Calculated properties

B3LYP-D4/C-PCM run on first transition state in the aqueous cleavage of the Si-Si bond of SiH2F-SiH3 (a cluster model of silicon) by water (helped by NH3), 3 further explicit waters, etchant at 1 mol/L, associative path; at this point: Si-O forms and 2 H transfers finished: d(Si–Si) for the bond to the leaving group = 2.357 Å, absolute value of the imaginary frequency = 586 1/cm, Si···O distance for the bond being formed = 1.959 Å, entering group–reaction centre–leaving group angle = 93 degrees
HSE06 ΔSCF run on bilayer of a-Al2O3 on top of a-InGaZnO4, added F atom (bonded to 3 Al at 1.92 to 2.08 Å; 1.3 Å into the amorphous Al2O3 from the interface) at W on Ga's site with added F (charge +2; at the interface) in a stack (remark: atoms' shifts narrowly missed their lab check; one small model of the interface; includes a wider rearrangement of the stack; atoms move off their sites) finished: core-level F 1s binding energy (on a scale that puts the mean O 1s line of the amorphous Al2O3 at 531 eV, calibrated to one measured line of each element) = 686.66 eV
HSE06 on r2SCAN geometries run on amorphous Ga-Zn mixed oxide with a molar Ga-to-Zn ratio of 1:1, Zn atom (neighbours O at 1.95, 1.98, 2.06, 2.10 and 2.44 Å; nearest metal Zn at 2.98 Å; 3.72 Å from the defect) at interstitial H (charge +1; as a hydroxyl; nearest metals Ga at 2.4 Å, Ga at 2.5 Å, Ga at 2.6 Å, Zn at 2.9 Å and Zn at 3.1 Å) (remark: such values missed their lab check; a learned potential made the glass; includes a lasting rearrangement of the glass) finished: ⁶⁷Zn C_Q = 18.6 MHz, η (EFG) = 0.61
G0W0@ωB97X-D3(BJ)//ωB97X-D3(BJ) run on gaseous AlMe2(NMe3), name: dimethyl(trimethylamine)aluminium (remark: not checked against measurements) finished: EB of occupied level 1 (numbered from the HOMO, degenerate levels grouped) = 5.9 eV, EB of occupied level 2 (numbered from the HOMO, degenerate levels grouped) = 9.1 eV, EB of occupied level 3 (numbered from the HOMO, degenerate levels grouped) = 9.3 eV, EB of occupied level 4 (numbered from the HOMO, degenerate levels grouped) = 10.3 eV, EB of occupied level 5 (numbered from the HOMO, degenerate levels grouped) = 10.5 eV, EB of occupied level 6 (numbered from the HOMO, degenerate levels grouped) = 12.3 eV
r2SCAN+rVV10 run on hydroxylated hexagonal La2O3(0001), with 10.0 OH per nm², reaction OH* + N2H4 → NHNH2* + H2O (surface group's replacement), 1.20 nm² cell finished: ΔE_ZPE of adsorption, prior to reaction = 0.07 eV, ZPE correction to the reaction energy, separated reactants → separated products = -0.08 eV
RPBE//rev-vdW-DF2 run on surface reaction SiH3Cl_ad → SiH2Cl_ad + H_ad on Si-terminated Mo3Si(110) in the presence of 5.9 coadsorbed I per nm², periodic surface cell of 1.35 square nanometres (remark: the layer rearranges into a higher form than its reference, and a lower one may exist; getting through the layer probably has a higher barrier; the reactant is unbound in this method, so this means little) finished: transition-state energy relative to the adsorbed reactant = 1.41 eV
r2SCAN on rescaled PBEsol geometries run on Co [P63/mmc], free-standing 0.79 nm thick (0001) film, 4 atomic layers, with 9.6 Cl atoms/nm² adsorbed in an ordered layer on the top face (remark: a lower magnetic state may have been missed) finished: maximum atomic magnetic moment = 1.89 Bohr magnetons, minimum local magnetic moment (negative if antiparallel to the largest) = 0.05 Bohr magnetons, net total of the atom-resolved magnetic moments (9-atom cell) = 14.88 Bohr magnetons
HSE06 run on O vacancy with added 2 F near the interface of SiO2 on Si(001) (model 2), z = 5.2 Å into amorphous SiO2, with z = 0 at interface 1 (remark: one site in one model; not checked against measurements) finished: passivation energy relative to F2 molecules (negative if exothermic) with the Fermi level at Si midgap = -9.71 eV, passivation reaction energy (negative if exothermic) from 2 HF, releasing H2 (Fermi level at mid-gap of Si) = -3.90 eV
r2SCAN molecular dynamics run on AlAs [F-43m], recoiling Al atom, bonded to 4 As, 144-atom cell at 0 K, kicked about 3° off [-1-1-1], 68° from pointing at a bonded neighbour, on a line that passes 2.1 Å from the As atom 4.2 Å ahead, one trajectory after a recoil of 9.09 eV finished: E_pot(t = 36.08 fs) − E_pot(perfect crystal) = 4.89 eV, E_pot(t = 54.34 fs) − E_pot(perfect crystal) = 6.39 eV, E_pot(t = 83.95 fs) − E_pot(perfect crystal) = 7.08 eV, E_pot(t = 122.91 fs) − E_pot(perfect crystal) = 7.48 eV, E_pot(t = 181.35 fs) − E_pot(perfect crystal) = 6.81 eV, E_pot(t = 273.87 fs) − E_pot(perfect crystal) = 7.15 eV
LAK on r2SCAN geometries run on amorphous In-Ga-Zn oxide (In:Ga:Zn = 3:2:1), O atom (bonded to 2 In and 1 Ga; 2.88 Å from the defect) at an O vacancy holding one H (charge -1; as H on metal; the missing O was bonded to 1 In, 1 Ga and 1 Zn; nearest metals Zn at 1.9 Å, Ga at 1.9 Å, In at 2.2 Å, Ga at 3.2 Å and In at 3.7 Å) (remark: such values missed their lab check; a learned potential made the glass; metals trap two of the electrons, and in HSE06 such forms are almost never as stable as charge +1) finished: nuclear quadrupole coupling constant C_Q of ¹⁷O = 5.26 MHz
HSE06 run on diamond-cubic Ge, point defect Ag_Ge, at the measured lattice, charge -2, spin 1/2, about Cs symmetry, nucleus: Ge with 4 Ge at 2.45 to 2.46 Å, 4.01 Å from the atom with the most spin, mean of 2 alike (remark: probably depends on the cell's size; sensitive to the k-mesh; the isotropic part lacks core polarization) finished: ⁷³Ge principal hyperfine coupling constant of smallest magnitude = -7.92 MHz, ⁷³Ge A-tensor principal component (second largest in magnitude) = -8.18 MHz, principal ⁷³Ge HFCC of greatest magnitude = -14.0 MHz
BEEF-vdW on rev-vdW-DF2 geometries run on clean β-Mo2N-structure W2N(001), tetragonal phase, ordered monolayer of the carboxylic acid C19H38O2 (R-COOH → RCOO* + ½ H2, R = octadecyl), 1-molecule cell, 5.46 molecules/nm² (remark: not checked against measurements; the uncoated surface has a lower, rebuilt form) finished: reaction energy per molecule relative to the uncoated surface and gas-phase molecules (negative = favorable) = -3.45 eV
ωB97X-D3(BJ) run on transition state for the gas-phase abstraction reaction B(CH3)3 + Br → B(CH2)(CH3)2 + HBr, on the doublet potential energy surface finished: absolute value of the imaginary frequency = 253 1/cm, total Hirshfeld charge of the reactant 1 fragment = 0.14 e, net spin population on the first reactant fragment = 0.78
HSE06 ΔSCF on r2SCAN+rVV10 geometries run on clean m-HfO2(001), F atom (bonded to Mo; F-Mo 1.84 Å) of intact adsorbed MoF6, 0.95 nm⁻² coverage (remark: not checked against measurements; the surface is metastable, as it has a lower form; partly dissociated, with a bond stretched by over 18%; at best metastable, as a reacted form is lower; a bond of the surface opens; less sure, as electrons probably drifted into a level that the hole pulls down) finished: F 1s binding energy shift relative to F bonded to Mo in gas-phase MoF6 = -2.52 eV
LDA + Landauer transport run on Co at the Σ3(112)[1-10] symmetric tilt GB in fcc Ir, solute in place of Ir, solute density per area 2.76 nm⁻² (remark: the same calculation in r2SCAN missed its lab check on pure metals' clean boundaries; the functionals differ widely on the added resistance; what a magnetic solute adds depends strongly on the functional; the functionals differ on the solute's moment; may not be converged) finished: change in specific resistance relative to the clean grain boundary = 0.042 fΩ m², area-normalized resistance = 0.599 fΩ m², 1 − T̄ (T̄ = mean electron transmission probability) = 54.8 %, area-normalised Landauer conductance, G/A = 0.9146 ×10¹⁵ S/m²
r²SCAN run on Hf segregated at the Σ3 (112)[1-10] symmetric tilt grain boundary in fcc Rh, on the Rh site under the strongest compression, 1 solute/0.71 nm² (remark: this method missed its lab check) finished: E_seg vs. substitutional solute in bulk Rh (E_seg < 0: segregation favored) = 0.15 eV
ωB97X-D3(BJ) run on gaseous Zr(NCO)(NMe2)3⁺, doublet, cation of: tris(dimethylamido)(isocyanato)zirconium finished: Hirshfeld charge q(Zr) = 0.80 e, Hirshfeld charge on the isocyanato ligand = -0.25 e, lowest charge on any dimethylamino ligand from Hirshfeld population analysis = 0.01 e, most positive Hirshfeld partial charge on a single N(CH3)2 ligand = 0.40 e, net Hirshfeld spin population at the Zr site = -0.02, Hirshfeld spin population on the κN-NCO ligand = 0.00
optB88-vdW//rev-vdW-DF2 run on Hf(NH3)I(a) → HfI(a) + NH3(a), HfN(100), Hf/N termination (remark: this method puts whole depositions too far uphill) finished: ΔE_rxn (species adsorbed separately) = 0.07 eV
r2SCAN+rVV10 run on clean GaAs(001)-β2(2×4), reaction Zn(C2H5)2(g) → ZnC2H5* + C2H5* (dissociative adsorption) at the two atoms of one dimer (bare As and bare As), the dimer is a top one, 2.55 nm² cell finished: zero-point energy correction to the activation energy from the adsorbed state = -0.01 eV, change in the transition-state energy on including ZPE, versus separated reactants = -0.02 eV, ΔE_ZPE of adsorption, prior to reaction = 0.00 eV, zero-point correction to ΔE_rxn, from the separated reactants to the product = 0.04 eV
r2SCAN with semicore states run on amorphous In-Zn oxide (In:Zn = 1:5), O atom (bonded to 1 In and 2 Zn at 1.93 to 2.02 Å), defect-free, quenched sample 3 (remark: such values missed their lab check; a learned potential made the glass) finished: nuclear quadrupole coupling constant C_Q of ¹⁷O = 4.25 MHz
HISS run on interstitial O in amorphous InGaZnO4 of low density (5.53 g/cm³), at a site where it rests at charge 0 as a peroxide ion, with O bonded to Ga at 1.86 Å, and O bonded to Zn at 2.12 Å, Zn at 2.14 Å, In at 2.22 Å (remark: a learned potential made the glass; not checked against measurements, and a related check on crystals missed; a single hole may be bound too weakly; one site in one model) finished: (-/0) level's depth below the conduction band minimum = 1.15 eV, (-/0) level relative to the valence band maximum = 2.41 eV
r²SCAN run on antiferrodistortive O3SrTi, point defect Tc_Ti, charge state +3 (remark: such values missed their lab check, which had only other elements) finished: mean initial-state Sr 3d binding energy shift of 2 atoms at 3.4 Å from the defect centre, relative to the pristine crystal = 0.04 eV, mean initial-state Sr 3d binding energy shift of 6 atoms at 3.5 Å from the defect centre, relative to the pristine crystal = 0.02 eV, initial-state Ti 2p BE shift vs. pristine bulk (one atom, 4.0 Å from defect center) = -0.02 eV, initial-state Ti 2p BE shift vs. pristine bulk (one atom, 5.5 Å from defect center) = 0.08 eV
HSE06 run on monoclinic O2Zr [P21/c, #14], point defect Be_Zr, charge -1, spin 1/2, about C1 symmetry, nucleus: Zr with 7 O at 2.05 to 2.21 Å, 2.2 Å from the atom with the most spin (remark: this charge is never the stable one; the isotropic part is numerically unsure by about 3 MHz; the isotropic part lacks core polarization) finished: a_iso(⁹¹Zr) = 13.7 MHz
PBEsol on HSE06 geometries run on β-Ga2O3 [C2/m], C on O's site next to Cl on O's site, charge 0, spin 1/2, on the O site with 3 Ga at a mean 1.91 Å and the O site with 4 Ga at a mean 2.01 Å, about Cs symmetry, nucleus: Ga with 3 O at 1.84 to 1.88 Å and 1 C at 1.91 Å, 1.91 Å from the atom with the most spin (remark: this charge is never the stable one) finished: ⁶⁹Ga quadrupolar coupling constant CQ = -46.2 MHz, Voronoi atomic spin population ρ = 0.007 electrons
LDA run on a bilayer of HfSSe (S-Hf-Se from the bottom) on HfS2 sliding from AbC AcB to AbC BaC stacking, sites lettered from the bottom, anions in capitals, strained to a common lattice (remark: not checked against measurements; the LDA lacks long-range dispersion) finished: interlayer binding energy in AbC BaC stacking = 10.48 meV Å⁻²
r²SCAN run on a-In–Ga–Zn–O with cation ratio In:Ga:Zn = 1:4:1, Zn atom (bonded to 4 O; to 5 O without the defect; 3.51 Å from the defect) at an O vacancy (charge +2; the missing O was bonded to 2 Ga and 1 Zn; nearest metals Zn at 2.0 Å, Ga at 2.4 Å, Ga at 3.0 Å, Zn at 3.5 Å and In at 3.6 Å) (remark: not checked against measurements; a learned potential made the glass; without the cell's charged background, about 0.2 eV higher per unit of positive charge; with the core hole its sign may differ) finished: initial-state Zn 1s core-level binding energy shift relative to the Zn average in the defect-free film = 0.39 eV, Zn 1s binding energy shift in the initial-state approximation, relative to the same atom without the defect = 0.20 eV
LAK on r2SCAN geometries run on amorphous In-Ga mixed oxide with a molar In-to-Ga ratio of 1:5, Ga atom (bonded to 4 O at 1.82 to 1.87 Å) (the 3rd highest in coupling of 3 such), pristine, quenched model 4 (remark: such values missed their lab check; a learned potential made the glass; the sign means little, as η is near 1) finished: ⁷¹Ga C_Q = -12.4 MHz
r2SCAN-D4//rev-vdW-DF2 run on sublimation La2(OtBu)2(C5H5)4(s) → La2(OtBu)2(C5H5)4(g), hypothetical molecular crystal isostructural with its erbium counterpart, space group P21/c, 2 formula units per primitive cell (remark: the same calculation in rev-vdW-DF2 missed its lab check on differences between like compounds) finished: electronic sublimation energy (no vibrational corrections) = 151.6 kJ/mol, solid-to-gas enthalpy change at 298 K = 146.8 kJ/mol, ΔE_disp (D4 part of the static sublimation energy) = 98.8 kJ/mol
HISS run on O dangling bond (backed by two Hf) with Cl in place of the O near the interface of amorphous HfO2 on monolayer MoS2, z = 1.4 Å into amorphous HfO2, with z = 0 at interface 2 (remark: one site in one model; shallow levels aren't counted) finished: charge state stable throughout the bandgap of single-layer MoS2 = 0.00 e
GGA-PBEsol run on bare (10-10) facet of GaN, band of the antisymmetric C-H stretch of CH3 bonded to Si (the 2nd highest in wavenumber of 3 such; 2 modes per cell) at the reacting site after the step SiMe3(NMe2) → SiMe3* + NMe2*, slab model with a cell area of 1.0 nm² (remark: not checked against measurements; the product may have lower forms) finished: integrated IR absorption intensity per cell, polarised along the surface normal = 0.0 km/mol
LC-ωPBE-D3(BJ)/SMD//B3LYP-D4 with no outer waters run on aqueous complexation reaction [TiO(C2H4O2)(H2O)4]2+ + C2H4O2 = [TiO(C2H4O2)2(H2O)3]2+ + H2O, ligand, in any protonation state: acetate (remark: not checked against measurements, and ωB97M-V/SMD's mean absolute error on binding constants is 9.3 log units) finished: log K at 25 °C = -3.0
r²SCAN run on tetragonal N3Ta4 [I4/mmm, #139], Ru hopping between interstitial positions, vacancy-ordered rock-salt structure finished: q_Bader(Ru) at the transition state = -1.41 e, local magnetic moment on Ru in the transition state = 0 Bohr magnetons, defect relaxation volume in the saddle-point configuration = 22.5 Å3, shortest Ru–Ta separation in the transition-state geometry = 2.32 Å, shortest Ru–N separation in the transition-state geometry = 2.86 Å